Simulation summary

* thallium(I) bromide (space group No. 194), mercury-for-thallium substitution, 1 in every 18 substituted: HSE06 (remark: doubtful: it includes the strain energy of another functional's geometry) substitutional energy 1.8 eV
* NaGaTe2 (space group I-42d), Ge atom occupying a Ga lattice site, sublattice concentration 1/8: r2SCAN substitutional energy 1.6 eV
* Ti<sub>6</sub>Ir<sub>7</sub>Al<sub>16</sub> (space group No. 225), mercury-for-aluminum substitution (13-fold site), 1 in every 16 substituted: optB88-vdW (remark: doubtful: it includes the strain energy of another functional's geometry) substitutional energy 2.4 eV
* Sr2SiO4 (space group Fddd), Ga substituting for Si, 1 in 6: PBEsol substitutional energy 5.9 eV
* Pd<sub>3</sub>NiSi<sub>4</sub> (space group No. 6), zinc-for-silicon substitution (site 2 of 4), 1 in every 16 substituted: r2SCAN substitutional energy -0.2 eV
* SiSn (space group I-4), Co substituting for Si (next to 4 Si), 1 in 15: PBEsol substitutional energy 1.0 eV
* triclinic copper tungstate (space group No. 2), calcium-for-tungsten substitution, 1 in every 4 substituted: SOGGA (remark: not the ground state; doubtful: it includes the strain energy of another functional's geometry) substitutional energy 4.6 eV
* NaCl-type cadmium selenide, copper-for-cadmium substitution, 1 in every 16 substituted: r2SCAN+D3(BJ)-ATM substitutional energy 1.7 eV
* V2MoB4 (space group Immm), Ga substituting for B (9-fold site), 1 in 20: HSE06 substitutional energy 3.5 eV
* MnGa2S3Te (space group P1), Zn substituting for Ga (site 1 of 2), 1 in 10: MACE-MPA-0+D3(BJ) (machine-learned potential) substitutional energy 0.2 eV
* LaRhSn5 (space group P4/mmm), In substituting for Sn (11-fold site), 1 in 20: PBEsol substitutional energy -0.1 eV
* Co<sub>2</sub>Pd<sub>3</sub>Ni<sub>3</sub> (space group No. 8), aluminum-for-palladium substitution (next to 4 Co, 5 Ni and 3 Pd), 1 in every 9 substituted: r2SCAN substitutional energy -1.6 eV
* anti-bixbyite magnesium nitride, cobalt-for-magnesium substitution, 1 in every 24 substituted: PBEsol substitutional energy 2.9 eV
* Cu<sub>2</sub>InGaS<sub>4</sub> (space group No. 121), lead-for-copper substitution, 1 in every 8 substituted: PET-MAD-S 1.6 (machine-learned potential) substitutional energy 1.8 eV
* Fr<sub>2</sub>Ga<sub>3</sub> (space group No. 69), zinc-for-gallium substitution (5-fold site), 1 in every 18 substituted: r2SCAN+D3(BJ)+SOC (remark: doubtful: it includes the strain energy of another functional's geometry) substitutional energy 0.4 eV
* Cd<sub>2</sub>GeSiP<sub>4</sub> (space group No. 82), mercury-for-cadmium substitution (site 2 of 2), 1 in every 10 substituted: PET-OMat-S (machine-learned potential) substitutional energy 0.6 eV
* hexagonal pentaniobium trisilicide, arsenic-for-silicon substitution, 1 in every 12 substituted: HSE06 substitutional energy -0.1 eV
* HfPt<sub>3</sub>S<sub>8</sub> (space group No. 12), bismuth-for-platinum substitution (site 2 of 2), 1 in every 9 substituted: r2SCAN (remark: doubtful: it includes the strain energy of another functional's geometry) substitutional energy 1.2 eV
* Cu2HgSnTe4 (space group I-42m), Mn substituting for Hg, 1 in 4: r2SCAN substitutional energy -0.7 eV
* Ta<sub>2</sub>MoAlN<sub>2</sub> (space group No. 129), gallium-for-aluminum substitution, 1 in every 8 substituted: PBEsol substitutional energy 0.3 eV
* Ti5Pt3 (space group P-4m2), Co substituting for Pt (12-fold site), 1 in 12: r2SCAN+rVV10 substitutional energy 2.0 eV
* Y<sub>2</sub>Sc<sub>3</sub>In<sub>2</sub>N<sub>7</sub> (space group No. 160), lutetium-for-scandium substitution (site 3 of 3), 1 in every 9 substituted: PET-MAD-S 1.6 (machine-learned potential) substitutional energy 0.0 eV
* NbVO5 (space group Pnma), P substituting for O (site 4 of 4), 1 in 20: PBEsol substitutional energy 5.6 eV
* HfZrGe<sub>2</sub>As<sub>2</sub> (space group No. 99), silicon-for-arsenic substitution (5-fold site), 1 in every 8 substituted: PET-OMat-S (machine-learned potential) substitutional energy 1.3 eV
* Ga<sub>2</sub>AlB<sub>2</sub>As<sub>5</sub> (space group No. 8), carbon-for-boron substitution (site 1 of 2), 1 in every 12 substituted: LDA (remark: doubtful: it includes the strain energy of another functional's geometry) substitutional energy 3.0 eV
* HfSnS<sub>3</sub>Te (space group No. 156), phosphorus-for-sulfur substitution (site 1 of 3), 1 in every 12 substituted: rVV10 substitutional energy 2.1 eV
* Sc<sub>2</sub>MnRh<sub>5</sub>B<sub>2</sub> (space group No. 127), vanadium-for-manganese substitution, 1 in every 4 substituted: PET-OMat-S (machine-learned potential) (remark: not the ground state) substitutional energy -0.2 eV
* Ba<sub>3</sub>PtAs<sub>4</sub> (space group No. 12), gold-for-platinum substitution, 1 in every 5 substituted: PBEsol (remark: doubtful) substitutional energy 0.8 eV
* RhBiS (space group P213), Sb substituting for Bi, 1 in 8: r2SCAN substitutional energy -0.5 eV
* Hf3NbS8 (space group P-3m1), As substituting for S (site 3 of 4), 1 in 24: r2SCAN+D3(BJ) substitutional energy 3.2 eV
* Pt<sub>3</sub>GaO<sub>8</sub> (space group No. 166), germanium-for-gallium substitution, 1 in every 4 substituted: PET-OMat-S (machine-learned potential) (remark: doubtful: it includes the strain energy of another functional's geometry) substitutional energy -0.9 eV
* In<sub>2</sub>Ga<sub>2</sub>AlN<sub>5</sub> (space group No. 8), carbon-for-nitrogen substitution (next to 2 Ga and 2 In), 1 in every 25 substituted: HSE06 substitutional energy 3.4 eV